We ran r2SCANh on lithium niobite (LiNbO2) and found that its computed minimum vertical band gap is 2.390 eV.

We ran SOGGA on hexagonal Nb4B2SnTe (P-6m2) and found that its mean atomic volume is 16.0 A^3/atom.

When orthorhombic Ta2NbAsSb2 (Amm2) is calculated with HSE12s, the lowest zone-center optical phonon frequency (negative if imaginary) is 101.3 cm-1.

We ran r2SCAN+D3(BJ)-ATM on Cd2BeZnS2Se2 (Pm) and found that its ⟨ε∞⟩ is 5.731 and its direction-averaged n(0) is 2.394.